First-principles data

* V_O in amorphous In-Ga-Zn-O (In:Ga:Zn = 2:3:1 at. ratio), 174-atom cell, configuration 1, Fermi energy at the conduction band edge, ½O2 reference: hybrid DFT (HSE06) (remark: a learned potential made the glass; not checked against measurements) formation energy at the most stable site in charge state +2 2.07 eV, formation energy at the most stable site in charge state 0 2.54 eV
* pristine Si(001)(2×1), band of the umbrella of GeH3 bonded to Si (one mode per cell) at the reacting site after the step GeH4(g) → GeH3* + H* (at the two atoms of one dimer (bare Si and bare Si)), computational cell 2.4 nm² in area: rev-vdW-DF2 (remark: not checked against measurements; the product may have lower forms) absolute IR intensity A per cell (E-field perpendicular to the surface) 90 km/mol